DFT (r2SCAN) predicts that the P_Si-Be_Si complex in 4H-SiC (4H polytype, charge 0, C1 symmetry, local vibrational mode: the 2nd highest of 3, mainly a stretch of C-Be, in a phonon gap) (remark: its lab check passed, but had no case like this) has an isotopic shift Δω in the harmonic approximation (¹³C relative to ¹²C at a site 1.84 Å from the Be of the defect) of -10.8 cm⁻¹.

TASK gives the C vacancy near the interface of an Al2O3 layer on 4H-SiC(0001) (Al2O3 on silicon-face (0001) 4H-SiC, site in the SiC 1.4 Å away from interface 1, with 4 nearest-neighbour Si) (remark: one site in one model; the defect moves or rebonds away from this site; the same calculation in HSE06 missed its lab check) a U_eff = E(q+1) + E(q−1) − 2E(q) at q = +1 of -0.49 eV and a U_eff = E(q+1) + E(q−1) − 2E(q) at q = 0 of 1.61 eV.

r²SCAN ΔSCF on r²SCAN+rVV10 geometries gives a C atom (in C12H10Co2O6; bonded to O, C and 2 Co) of reacted dicobalt hexacarbonyl tert-butylacetylene (rearranged) on OH-terminated m-ZrO2(-111) (4.5 bridging OH nm⁻²) (θ = 0.75 nm⁻²) (remark: not checked against measurements; other products may be lower) a core-level C 1s binding-energy shift (relative to C bonded to O and Co in gaseous CCTBA, a mean over 6 such atoms) of -2.06 eV, an initial-state part of the C 1s shift (relative to C bonded to O and Co in gaseous CCTBA, a mean over 6 such atoms) of -0.41 eV and a final-state (screening) part of the C 1s shift (relative to C bonded to O and Co in gaseous CCTBA, a mean over 6 such atoms) of -1.65 eV.

HISS gives the N_i-Ti_Hf complex in monoclinic HfO2 (No. 14) (spin state with total moment 0 μB for defect charge -1 and 1 μB for defect charge -2, metastable form of the defect at charge -1) (remark: one charge is never the lowest (negative U); such values missed their lab check) a spectral width of the emission at T = 0 K (e⁻ capture, initial q = -1) of 0.60 eV.

DFT (r2SCAN) predicts that a Ga atom (with a share of the trapped electrons; neighbours O at 1.85 and 1.95 Å; nearest metal Zn at 2.43 Å; 3.57 Å from the defect) at interstitial H (charge -1; as a hydroxyl; nearest metals Ga at 2.4 Å, Zn at 2.4 Å, Zn at 2.5 Å, Ga at 3.0 Å and Ga at 3.4 Å) in amorphous Ga-Zn mixed oxide with a molar Ga-to-Zn ratio of 2:1 (remark: a learned potential made the glass; metals trap two of the electrons; includes a lasting rearrangement of the glass) has a sphere-projected s population difference for the same atom (defective minus defect-free) of 0.25.

r²SCAN+rVV10 gives a C atom (in C12H29O4Zr; bonded to H, O and 2 C; C-O 1.46 Å, C-C 1.51 Å) of reacted Zr(OiPr)4 (turned into C12H29O4Zr (with H from the slab, on O)) on OH-terminated α-cristobalite SiO2(101) bearing 4.9 single Si–OH groups per square nanometer (θ = 0.61 nm⁻²) (remark: other products may be lower) a C-H bond distance of 1.09 Å and a height above the topmost non-hydrogen atom of the adsorbate-free surface of 1.6 Å.

rev-vdW-DF2//r²SCAN+rVV10 predicts that the reaction Sn(tfac)3* + F* + Htfac(g) → Sn(tfac)4* + HF(g) (tfac = trifluoroacetylacetonate) at a top Sn atom (originally bonded to 5 O and 1 F) on fluorinated rutile SnO2(110) slab with 9.3 surface F per nm² (1.29 nm^2 surface supercell) (remark: not checked against measurements; a state may be metastable; crowded by its periodic images; sensitive to the slab's thickness; the last uptake includes an O atom's return to its site) has a ΔE_uptake of the ligand of 0.98 eV.

DFT (LDA) gives In-doped SrHfO3 perovskite with 1 In on Hf sites and 1 interstitial hydrogen per 8 f.u. (lowest-energy configuration found, zero stress, space group P1, pseudocubic axes a ≤ b ≤ c, single-domain response at 0 K and constant strain) (remark: the same calculation in r2SCAN+rVV10 missed its lab check) a smallest eigenvalue of the static dielectric tensor of 22.1, a median eigenvalue of the static permittivity tensor ε_s of 24.7 and a maximum static dielectric eigenvalue ε_max of 29.6.

LDA + Kubo-Greenwood on PBEsol geometries gives tungsten atoms randomly occupying aluminum lattice sites in RuAl (No. 221) (11.8 defects per 100 lattice sites, i.e. 24% of the Al sublattice, static lattice, directionally averaged) a ρ_res of 122 μΩ-cm and a residual resistivity per unit defect concentration of 10 μΩ cm per % of sites.

r²SCAN+rVV10//rev-vdW-DF2 predicts that CH3CNC(CH2)CH2 adsorbed on the Al/Cu-terminated (101) surface of θ-CuAl2 (remark: the same calculation in rev-vdW-DF2 missed its lab check) has a formation energy E_f with respect to gaseous CH4, NH3 and H2 of 5.80 eV.

r²SCAN+rVV10 with HSE06 band edges + a hydrogenic model with r²SCAN's band mass predicts that a C_Te center in BiSbTe3 (No. 10) (ordered alloy, 1a site coordinated by 4 Sb and 2 Bi at an average distance of 3.21 Å, under the growth conditions most favorable for this defect, Δμ_C = 0 eV and Δμ_Te = -0.22 eV relative to the elemental phases) (remark: an unsure finite-size correction; not checked against measurements) has an E_f(q = 0, E_F = E_VBM) of 4.80 eV and an E_f(q = -1, E_F = E_VBM) of 4.80 eV.

r²SCAN+rVV10 predicts that layered hexagonal GaN co-doped with 8.33 cat% Li and 16.7 cat% Hf, held flat (fully relaxed, single Ga36Hf8Li4N48 SQS) has an ECN of N of 3.9 and a mean bond length at N sites of 2.000 Å.

ωB97X-D3(BJ) predicts that the gas-phase oxidative addition PtCl2(CO)2 + Cl2 → PtCl4(CO)2 (remark: spin-contaminated) has a Δ‡S at 298 K and 1 bar (singlet PES, referenced to separated reactants) of -139.9 J/(mol K) and a ZPE contribution to ΔH‡ relative to the separated reactants on the singlet surface of -4.0 kJ/mol.

DFT (r2SCAN) gives an Al atom replacing Mo at the coincident-lattice interface between tetragonal MoSi2(110) and the (0001) face of Ru (1.24 nm² of interface per solute atom, supercell with 7:19 surface cells, rotation angle 4.2°, in-plane strains in Ru of 1.6% and 1.3%) (remark: not checked against measurements; an idealized interface, with no sites tried inside the Ru; a lower structure may exist; a lower, rearranged form isn't counted; the conductor would break within itself first) an energy to move a solute from a substitutional site in bulk MoSi2 to the MoSi2 fracture surface (negative if bound) of -3.26 eV.

RPBE on rescaled rev-vdW-DF2 geometries gives S diffusion into the Si-terminated PtSi(011) surface (lattice parameters b < a < c, 1.3 S atoms per nm², most stable surface site → most stable site 0–2.37 Å deep) (remark: not checked against measurements; the saddle leads to a state with a displaced host atom) an effective barrier for the overall process, ZPE not included of 4.05 eV.

DFT (PBEsol) gives a Br_O center in ZnInGaO4 (No. 160) (ordered model, O site coordinated by 1 Ga and 3 Zn, charge state +1) (remark: its small supercell probably lowers the symmetry) an on-site spring constant k_min of bromine in the most compliant direction of 8.1 eV/Å², a middle eigenvalue of the on-site force-constant matrix of Br of 9.1 eV/Å² and a Br self-force constant along the stiffest principal axis of 9.1 eV/Å².

RPBE//r²SCAN+rVV10 predicts that the etch step (*Si)(*SiH)SiF2 + H2O2(g) → (*SiH)SiF2(OH) + *Si(OH) (H2O2 breaking the Si-Si back bond; once the site has reacted with 1 HF) on Si(110), with one H on each top Si atom (1.25 nm² cell) (remark: not checked against measurements) has an adsorption energy ΔE_ads of the unreacted species (more negative = more strongly bound) of 0.02 eV and a reaction energy from separated reactants to product of -5.18 eV.

optB88-vdW//rev-vdW-DF2 predicts that the TiSi2(111) surface reaction SiH3CH3* → SiH2CH3* + H* (C54 structure, Si-terminated slab, 17.6 at./nm² of preadsorbed Ti) (cell cross-section 1.36 nm^2) (remark: the same calculation in rev-vdW-DF2 missed its lab check on clean surfaces' barriers; the program warned about an electronic state; an adsorbed state may be short-lived) has an activation barrier for the back reaction starting from separately adsorbed products of 0.82 eV.

DD-PBE0 on HSE06 geometries gives a P_Ga center in GaP (charge +1, spin 1/2, about C3v symmetry, nucleus: P with 1 P at 2.25 Å and 3 Ga at 2.39 to 2.43 Å, 3.92 Å from the atom with the most spin, mean of 3 alike) a Voronoi spin population of the atom of 0.063 electrons.

DFT (r2SCAN) predicts that the v_P-Cd_In complex in InP (ground-state configuration in each charge state) has a P_min (q = 0), lowest principal value of the elastic dipole tensor P_ij (P > 0 for expansion) of -9.1 eV, an intermediate eigenvalue of the elastic dipole tensor in charge state 0 (positive for lattice expansion) of -3.2 eV and a P_1 in the 0 charge state (elastic dipole principal values ordered P_1 ≥ P_2 ≥ P_3, positive for dilatation of the crystal) of -2.4 eV.

r²SCAN+rVV10 gives the etch step *GaF3 + HCl(g) → *GaF3-Cl + H (on 1 O), where Cl is shared with Ga (HCl splitting its H-Cl bond) on fluorinated β-Ga2O3(010) with surface densities of 2.9 nm⁻² terminal F and 8.7 nm⁻² bridging F (supercell cross-section 1.37 nm²) (remark: the surface is metastable, as it has a lower form; charges from the smooth valence density) a Bader charge of the reacting O atom at the transition state of -1.27 e, a Bader charge of the reacting Ga atom at the transition state of 2.01 e, a Bader charge of the reacting Cl atom at the transition state of -0.52 e and a Bader charge of the reacting H atom at the transition state of 0.52 e.

RPBE gives diffusion of Ru along the Mo(110)–TiN(111) coincidence boundary, TiN being Ti-terminated (near-coincidence 14:13 cell, rotated through 0.8°, TiN layer under 0.2% and -2.7% in-plane strain) (remark: the same calculation in r2SCAN missed its lab check; an idealized interface) an energy of substitutional Ru above the most favourable Ru configuration there of 0.00 eV, an energy difference between the substitutional Ru–vacancy pair on Mo sites and the most stable state of Ru there of 2.33 eV and an energy of the Ru interstitial/interstitialcy relative to the lowest-energy Ru configuration there of 3.60 eV.

LAK on r²SCAN geometries predicts that a Zn atom (neighbours O at 1.96, 1.96, 2.02 and 2.04 Å; nearest metal Zn at 3.10 Å; 2.66 Å from the defect) at interstitial H (charge +1; as a hydroxyl; nearest metals Zn at 2.4 Å, Zn at 2.4 Å, Zn at 2.5 Å, Zn at 2.6 Å and Zn at 2.7 Å) in amorphous In-Zn oxide (In:Zn = 1:5) (remark: such values missed their lab check; a learned potential made the glass; includes a lasting rearrangement of the glass) has an electric quadrupole interaction constant C_Q(⁶⁷Zn) of -14.8 MHz and a quadrupole asymmetry parameter η of 0.78.

DFT (r2SCAN) predicts that Ba/W co-doped tetragonal Hf0.5Zr0.5O2 (P42/nmc) with 6.25% Ba and 6.25% W on the cation sites (fully relaxed, single Hf14Zr14Ba2W2O64 SQS) (remark: the same calculation in r2SCAN+rVV10 missed its lab check; the tetragonal cell is distorted, and is tetragonal only on average) has a relative energy (polar Pca2_1 phase = 0) of -15.7 meV per formula unit.

HSE06 on r²SCAN geometries gives an O atom (bonded to 1 In and 2 Ga; 3.05 Å from the defect) at interstitial H (charge -1; as H on metal; nearest metals In at 1.8 Å, In at 3.0 Å, Ga at 3.1 Å, Ga at 3.2 Å and Ga at 3.2 Å) in amorphous oxide with a metal composition of In:Ga:Zn = 1:4:1 (remark: such values missed their lab check; a learned potential made the glass; usually not the lowest form at this charge; includes a lasting rearrangement of the glass) a C_Q(¹⁷O) of 4.10 MHz.

r²SCAN on r²SCAN+rVV10 geometries gives an O atom (in C12H10Co2O6; bonded to C, and to Al of the surface; O-C 1.19 Å, O-surface Al 2.02 Å) of reacted dicobalt hexacarbonyl tert-butylacetylene (rearranged) on bare AlN(10-10) (coverage 0.59 per nm²) (remark: other products may be lower) a ground-state QTAIM charge of O of -1.30 e.

r²SCAN+rVV10 gives the reaction Hf* + F* + C2H6(g) → Hf(C2H5)* + HF(g) at a top Hf atom (originally bonded to 6 F) on HfF4 surface with (-111) orientation (1.78 nm^2 surface supercell) (remark: not checked against measurements) a ΔE_uptake of the ligand of 2.36 eV.

r²SCAN+rVV10//rev-vdW-DF2 predicts that CH2OH adsorbed on Ru(10-15) precovered with 1.2 chd per nm² (1.69 nm² cell, chd: 1,3-cyclohexadiene) (remark: the same calculation in rev-vdW-DF2 missed its lab check on clean surfaces; the clean surface's cell may differ in width) has a change in adsorption energy relative to the clean surface (positive = weaker binding) of 0.40 eV.

RPBE//rev-vdW-DF2 predicts that the reaction Si3H8* → SiH3SiH2SiH2* + H* on Si-terminated tetragonal MoSi2(112) precovered with 8.1 Cl per nm² (1.24 nm² cell) (remark: the layer has a lower arrangement that the search missed; the surface itself rearranges; the layer rearranges into a higher form than its reference, and a lower one may exist; may include a further rebuilding of the surface; it binds differently on the clean surface) has a transition-state destabilisation relative to the clean surface, both energies referenced to the gas (positive = less stable) of 1.81 eV.

rev-vdW-DF2 predicts that an ordered monolayer of the phosphonic acid C8H19O3P (R-PO(OH)2 → RPO3H* + ½ H2, R = octyl) on clean nickel (111) surface (3.85 molecules/nm², 1 per cell) has a tail gauche bond count of 0 per cell, an average number of bonds to the surface of 2 per molecule and an average O(molecule)–Ni(surface) bond distance of 1.97 Å.

binary-encounter-Bethe (BEB) theory on G0W0 levels//ωB97X-D3(BJ) gives gaseous TiH3(SH) (name: trihydrido(sulfanyl)titanium) (remark: not checked against measurements) a total electron-impact ionization cross section Q_ion(12 eV) of 0.400 Å², a total electron-impact ionization cross section Q_ion(15 eV) of 2.01 Å², a total electron-impact ionization cross section Q_ion(20 eV) of 4.47 Å², a total electron-impact ionization cross section Q_ion(30 eV) of 7.38 Å², a total electron-impact ionization cross section Q_ion(50 eV) of 9.25 Å² and a total electron-impact ionization cross section Q_ion(70 eV) of 9.47 Å².

RPBE gives diffusion of Ta along the Rh(111)–α-quartz SiO2(0001) coincidence boundary, SiO2 being O-terminated (near-coincidence 13:4 cell, rotated through 13.9°, SiO2 layer under -1.5% and -1.5% in-plane strain) (remark: the same calculation in r2SCAN missed its lab check; an idealized interface) a diffusion barrier of the Ta_RhV_Rh pair along [-101] of 2.57 eV and a diffusion barrier of the Ta_RhV_Rh pair along [1-21] of 2.57 eV.